Simulation summary

Crystal  Symmetry  System  Method  Remark  Result  experiment
(001) scheelite-type SrMoO4 surface  -  9.1 Å thick film  PBE0@PBE  -  calculated lowest direct band-gap energy E_dir 6.241 eV  -
rhombohedral Ge2WCrTe6  R3  free-standing 2D crystal, 1 ML  PBE+D3(BJ)  -  work function φ 4.52 eV  -
InGa3Al2As4N2  Cm  -  PBE  -  DOS within ~0.4 eV of E_F 0.070 states/eV per atom; ΔH_mix relative to InGa3Al2N6 (Cm) and InGa3Al2As6 (Cm) 176.6 meV/atom  -
monoclinic YGa3Sc6N10  Pm  -  AM05  -  electron band mass 0.40 m₀  -
monoclinic MgZn3O4  Cm  -  PBEsol  -  ΔE_f -1.77 eV/atom  -
alpha-GeTe  -  S(Te), substitution level 1/16  PBEsol  -  calculated maximum gap around the Fermi energy 0.357 eV; calculated electronic gap between occupied and empty levels 0.357 eV  undoped GeTe (R3m): optical gap 0.8 eV (crystalline, approximate absorption edge, probably Burstein-shifted above the true gap)
InGaO3  R3c  -  HSE06@PBE  -  calculated lowest direct band-gap energy E_dir 3.406 eV  InGaO3 (β-Ga2O3 type, C2/m): band gap 3.3 eV (approximate)
cubic SnZn3Hf4O12  Im-3  -  SevenNet-l3i5 (machine-learned potential)  -  V/N 12.2 Å^3/atom  -
rhombohedral LiSbSn2O6  R3  neutral Li(Sn) (site 1 of 2), 30-atom host supercell, chemical potentials taken from the elemental phases  LDA  doubtful: it includes the strain energy of another functional's geometry  formation energy 0.46 eV  -
monoclinic SnPtS4  P2/m  As(S) (next to 1 Pt and 2 Sn), -2.25% biaxial strain in the (001) plane ({10-10} of the parent hexagonal lattice), 6.25% As doping  LDA  -  calculated maximum gap around the Fermi energy 0.276 eV; calculated electronic gap between occupied and empty levels 0.000 eV  -
monoclinic In3Ga2AlP6  Pm  -  optB88-vdW  -  hole conductivity effective mass (directional harmonic mean) 0.181 m₀  -
monoclinic NaAg2Al3O6  C2/m  -  PBEsol  doubtful: the cell and its end members may not have kept one structure  ΔH_mix relative to NaAlO2 (R-3m) and AgAlO2 (R-3m) 31.19 meV/atom  -
(001) cubic RhSn surface  P2_13  7.7 Å thick film  PBEsol  -  work function φ 4.51 eV  -
tetragonal AlCu  P4/mmm  neutral V(Cu), 32-atom simulation cell, +1.5% equibiaxial strain parallel to (001)  PBEsol  -  mean radial shift ⟨Δr⟩ of the defect's first neighbours (negative if inward) -0.046 Å; maximum displacement of a host atom from its unrelaxed position 0.135 Å  -
rhombohedral GeSb2S2Te2  R3m  Sn(Ge), substitution level 1/4  PBEsol  -  calculated electronic gap between occupied and empty levels 0.000 eV  -
orthorhombic GeSc2Te3S  Imm2  -  PW91  doubtful: it includes the strain energy of another functional's geometry  ΔE_f -0.86 eV/atom  -